DFT results

[PET-OMat-S (machine-learned potential)] orthorhombic ZrHfSi₄ in F222: shear modulus (Hill average) = 83.93 GPa, Young's modulus (Hill average) = 205.3 GPa
[SevenNet-0 (machine-learned potential)] B1 RbCl: shear modulus (Hill average) = 7.19 GPa, Young's modulus (Hill average) = 18.08 GPa, elastic constant C11 = 26.83 GPa, elastic constant C12 = 5.24 GPa, elastic constant C44 = 5.45 GPa, Poisson's ratio (Hill average) = 0.258; vs lab value: shear modulus = 7.5 GPa (cubic, 293 K, polycrystalline average calculated from single-crystal elastic data), Young's modulus = 19.73 GPa (NaCl structure, polycrystal, 298 K, Voigt-Reuss-Hill average of single-crystal constants, from single-crystal elastic constants), C11 = 36.24 GPa (cubic, single crystal, 300 K), C12 = 6.12 GPa (cubic, single crystal, 300 K), C44 = 4.93 GPa (NaCl structure, single crystal, 4.2 K, adiabatic), Poisson's ratio = 0.295 (rock salt, 298 K, Hill average of single-crystal elastic constants, ultrasonic pulse)
[PET-MAD-S 1.6 (machine-learned potential)] InGaAlAs3 in P3m1: shear modulus (Hill average) = 34.23 GPa, Young's modulus (Hill average) = 86.77 GPa, elastic constant C11 = 110.4 GPa, elastic constant C12 = 43.53 GPa, elastic constant C13 = 28.93 GPa, elastic constant C33 = 136.8 GPa
[PET-OMat-S (machine-learned potential)] trigonal CoMgO₂ in P3m1 (remark: not the ground state): shear modulus (Hill average) = 35.73 GPa, Young's modulus (Hill average) = 97.52 GPa, elastic constant C11 = 177.9 GPa, elastic constant C12 = 106.3 GPa, elastic constant C13 = 93.41 GPa, elastic constant C33 = 147.0 GPa